DFT results

At the r²SCAN level, Be2C3Si2 (#115) shows an electronic permittivity by r2SCAN of 6.58.